WC predicts that a (100) film of Ag3Sn (about 7 Å thick, with Au for the outermost Ag) (remark: doubtful) has a density of states within about 0.2 eV of the Fermi level of 0.371 states/eV per atom.
HSE06@PBE predicts that the (110) surface of ZnO (space group F-43m) (11.5 Å film) has a calculated smallest direct gap of 2.610 eV. In the lab, bulk ZnO (zinc blende, F-43m) shows a band gap of 3.27 eV.
PBE gives the Fe2GeSi(100) surface (space group P21) (13.7 Å thick) a density of states within about 0.2 eV of the Fermi level of 0.920 states/eV per atom, a spin polarisation near the Fermi level of -47.94 % and a largest spin moment on one atom of 2.017 μB.
rSCAN gives a neutral Ti vacancy (site 1 of 2) in Ti3HfO8 (space group Immm) (36-site supercell) a net spin moment of the cell of 3.916 μB and a largest spin moment on one atom of 0.514 μB.
LDA gives the ZrTiCN(110) surface (space group P4/mmm) (9.0 Å thick) (remark: doubtful: it includes the strain energy of another functional's geometry) a surface energy of 1.54 J/m².
PBEsol gives HgPd2Te3 (space group P-3m1) a density of states within about 0.4 eV of the Fermi level of 0.321 states/eV per atom.
rVV10 gives Ti2InN3 (space group P-3m1) a density of states within about 0.4 eV of the Fermi level of 0.292 states/eV per atom.
PBE gives the zincblende CuCl(110) surface (space group F-43m) (3.8 Å thick) a calculated band gap of 1.39 eV. Measurements on bulk CuCl (F-43m) find a band gap of 3.3 eV.
LDA predicts that a neutral C vacancy in Ti3C2Si (space group P63/mmc) (48-atom cell, from the pure elements) (remark: doubtful: it includes the strain energy of another functional's geometry) has a formation energy of 2.50 eV.
r2SCAN gives MgGeCSe (space group Pmm2) an electron effective mass of 0.35 electron masses.
PBE predicts that CdCu2Zr (space group Fm-3m) has a density of states within about 0.4 eV of the Fermi level of 0.398 states/eV per atom.
PBE gives a neutral Ba self-interstitial in Pd2BaAs2 (space group P2/m) (30-site supercell) a density of states within about 0.4 eV of the Fermi level of 0.404 states/eV per atom.